{"formula": "amorphous silicon aluminum oxynitride (Si0.84Al0.16O0.805N0.743)", "xc": "r2SCAN with HSE06's shift", "remark": "a learned potential made the glass", "calculated E_g (Tauc) [eV]": 5.29, "refractive index at 633 nm": 1.793}
{"formula": "amorphous Si66Ba34 oxide", "xc": "r2SCAN+rVV10", "remark": "a learned potential made the glass", "dens. [g/cc]": 3.670, "E-modulus [GPa]": 56.1, "average cation CN": 5.22, "mean nearest-neighbour bond distance [angstrom]": 2.206, "energy of formation ΔE_f [eV per atom]": -3.14}
{"formula": "amorphous Si70Al24La6 oxynitride with 16% N", "xc": "DFT-r2SCAN", "remark": "a learned potential made the glass", "calculated electronic band gap taking tail states into account [eV]": 3.36}
{"formula": "amorphous Si91Ca9 oxynitride with 12% N", "xc": "r2SCAN+rVV10", "remark": "a learned potential made the glass", "dens. [g/cc]": 2.460, "E-modulus [GPa]": 82.8, "average cation CN": 4.12, "mean nearest-neighbour bond distance [angstrom]": 1.738, "energy of formation ΔE_f [eV per atom]": -2.72}
{"formula": "amorphous In0.6Sn0.24Si0.16O1.7", "xc": "r2SCAN+rVV10", "remark": "a learned potential made the glass", "dens. [g/cc]": 6.099, "E-modulus [GPa]": 101, "average cation CN": 5.40, "mean nearest-neighbour bond distance [angstrom]": 2.070, "energy of formation ΔE_f [eV per atom]": -1.97}
{"formula": "amorphous S0.32As0.3Te0.26Ge0.12", "xc": "r2SCAN with HSE06's shift", "remark": "a learned potential made the glass", "refractive index at 1550 nm": 3.181}
{"formula": "amorphous hafnium aluminum oxynitride (Hf0.64Al0.36O1.257N0.375)", "xc": "r2SCAN with HSE06's shift", "remark": "a learned potential made the glass", "calculated E_g (Tauc) [eV]": 4.18, "refractive index at 633 nm": 2.120}
{"formula": "amorphous hafnium zirconium lanthanum oxynitride (Hf0.63Zr0.25La0.12O0.95N0.66)", "xc": "DFT-r2SCAN", "remark": "a learned potential made the glass", "dielectric constant κ (static)": 26.0}
{"formula": "amorphous Si0.5B0.25Ti0.25O1.88", "xc": "r2SCAN+rVV10", "remark": "a learned potential made the glass", "dens. [g/cc]": 2.433, "E-modulus [GPa]": 54.9, "average cation CN": 3.90, "mean nearest-neighbour bond distance [angstrom]": 1.633, "energy of formation ΔE_f [eV per atom]": -2.93}
{"formula": "amorphous silicon boron yttrium oxynitride (Si0.71B0.24Y0.05O0.522N0.889)", "xc": "r2SCAN+rVV10", "remark": "a learned potential made the glass", "dens. [g/cc]": 2.708, "E-modulus [GPa]": 135, "average cation CN": 3.81, "mean nearest-neighbour bond distance [angstrom]": 1.702, "energy of formation ΔE_f [eV per atom]": -1.65}
{"formula": "amorphous Nb68Si32 oxide", "xc": "DFT-r2SCAN", "remark": "a learned potential made the glass", "dielectric constant κ (static)": 13.7}
{"formula": "amorphous Al0.5Nb0.5O2", "xc": "r2SCAN with HSE06's shift", "remark": "a learned potential made the glass", "calculated E_g (Tauc) [eV]": 4.57, "refractive index at 633 nm": 1.944}